Calculated properties

HfO2 (Pca21), Ta on Hf's site next to Zr on Hf's site, charge 0, spin 1/2, about C1 symmetry, nucleus: Ta with 7 O at 2.02 to 2.26 Å, part of the defect and with the most spin | r2SCAN on HSE06 geometries (remark: the electron may be partly the host's own) | atomic spin population (Voronoi partitioning): 0.664 electrons
α-cristobalite SiO2(101) with a single-silanol density of 4.9 nm⁻², band of the O-H stretch of hydrogen-bonded OH bonded to Si (one mode per cell) at the reacting site after the step O-SiMe3* + AlMe2(OiPr) → O-AlMe(OiPr)* + SiMe4 (earlier: SiMe3(NMe2) binds at O-H and loses NMe2 as HNMe2), 1.6 nm² supercell | rev-vdW-DF2 (remark: such values missed their lab check in r2SCAN+rVV10; the product may have lower forms) | harmonic wavenumber: 2753 1/cm